DFT results

According to PBEsol, Zr3Ca4O10 (space group I4/mmm, #139) (at p = 4 GPa) has an atomic volume of 14 Å³ per atom. At the r2SCAN level, Zn4MgSSe4 (space group R3m, #160) (+0.75% equibiaxial strain in (10-10)) shows an effective mass of electrons of 0.15 m_0.